Compound & Space group & Case & Theory & Remark & Result \\
\hline
famatinite Cu$_{3}$SbS$_{4}$ & I-42m, No. 121 & silver on the antimony site (Ag$_{Sb}$), site fraction 1/4 & r2SCAN-L & - & N(E) within ~0.4 eV of E$_{F}$ 0.467 states/eV per atom \\
Cl3 La4 N1 S3 & P6$_{3}$mc, No. 186 & phosphorus on the nitrogen site (P$_{N}$), site fraction 1/4 & HSE06 & doubtful: it includes the strain energy of another functional's geometry & ΔE$_{sub}$ 2.79 eV \\
S8 Sn1 Ti1 Zr2 & P2/m, No. 10 & - & rVV10 & - & N(E) within ~0.4 eV of E$_{F}$ 0.163 states/eV per atom \\
Ga1 Mg14 Nb1 & P-6m2, No. 187 & neutral magnesium vacancy (V$_{Mg}$) (next to 12 Mg), 32-atom host supercell & HSE06 & doubtful: the average over energy may be far from the value at the Fermi level itself, and can even change the other way & N(E) within ~0.4 eV of E$_{F}$ 0.338 states/eV per atom \\
Ir2 Ti3 W1(110) surface & P4/mmm, No. 123 & slab thickness = 8.8 Å & r2SCAN & - & N(E) within ~0.2 eV of E$_{F}$ 0.827 states/eV per atom \\
Cu1 Mg4 Pt5(101) surface & P4/mmm, No. 123 & slab thickness = 11.6 Å & N12 & doubtful & N(E) within ~0.2 eV of E$_{F}$ 0.333 states/eV per atom \\
Ru2Ni3Cu2 & R-3m & - & PBEsol & - & shear sound speed (polycrystalline) 3.021 km/s; θ$_{D}$ from the mean sound velocity 442.5 K \\
Ni1 Pt1 Rh1 W1 & I-4m2, No. 119 & - & MS-B86bl & - & N(E) within ~0.4 eV of E$_{F}$ 0.707 states/eV per atom \\
Ag1 Au2 Pd5 & Cmmm, No. 65 & - & PET-MAD-S 1.6 (machine-learned potential) & - & enthalpy of formation -0.06 eV per atom \\
Mo2 Nb1 Se2 Te4 & P3m1, No. 156 & iodine on the tellurium site (I$_{Te}$) (site 3 of 4), site fraction 1/16 & LDA & doubtful: the cells may differ in a second way, such as a distortion that only some of them made, so their differences needn't come from the stated change & N(E) within ~0.4 eV of E$_{F}$ 0.415 states/eV per atom \\
Ag1 O1 Se1 Y1(11-20) surface & R-3m, No. 166 & slab thickness = 3.9 Å & SevenNet-l3i5 (machine-learned potential) & - & surface energy 0.47 J/m² \\
Ir2 La1 Zr2 & I4/mmm, No. 139 & - & optB88-vdW & doubtful: it includes the strain energy of another functional's geometry & enthalpy of formation -0.82 eV per atom \\
anti-CdI2-type Ta$_{2}$C & - & scandium on the tantalum site (Sc$_{Ta}$), site fraction 1/18 & r2SCAN & - & ΔE$_{sub}$ 0.48 eV \\
As3 Bi1 Pd4(010) surface & Imm2, No. 44 & slab thickness = 12.0 Å & BEEF-vdW & - & work function φ 5.19 eV \\
O1 P3 S4 Sc8 & R-3m, No. 166 & - & PBEsol & - & N(E) within ~0.4 eV of E$_{F}$ 0.389 states/eV per atom \\
Hf2TaRu & P4/mmm & Sc substituting for Hf, 1 in 16 & r2SCAN+SOC & - & N(E) within ~0.4 eV of E$_{F}$ 0.796 states/eV per atom \\
N1 Si3 Zr5 & P6$_{3}$/mcm, No. 193 & antimony on the silicon site (Sb$_{Si}$), site fraction 1/12 & PBEsol & - & ΔE$_{sub}$ 0.46 eV \\
ordered Rb$_{0.8}$K$_{0.2}$H(11-20) surface & R-3m, No. 166 & slab thickness = 4.1 Å & HISS & - & calculated E$_{g}$^dir 3.539 eV \\
Ag1 Au1 Cl6 Cs2 & I4/mmm, No. 139 & - & r2SCAN+D3(BJ) & - & calculated band gap 1.08 eV \\
MgCdZn2O4 & I-4m2 & (100) surface, 8.8 Å film & HSEsol & - & EA 3.34 eV \\
Al5 Ba4 Ca1 Sn1 & P-6m2, No. 187 & lead on the tin site (Pb$_{Sn}$), site fraction 1/4 & PBEsol & - & ΔE$_{sub}$ 0.20 eV \\
Cu2 Ga1 Ti3(110) surface & P4/mmm, No. 123 & slab thickness = 7.9 Å & HSE06 & - & N(E) within ~0.2 eV of E$_{F}$ 0.759 states/eV per atom \\
Ga1 Ru5 Ti4(110) surface & P4/mmm, No. 123 & slab thickness = 6.5 Å & HSE12s & - & work function φ 4.55 eV \\
Cl6 Cs2 Na1 Ti1 & - & thin (110)-oriented layer, t ≈ 11 Å, outermost Cl atoms replaced with F & r2SCAN & - & EA 3.48 eV \\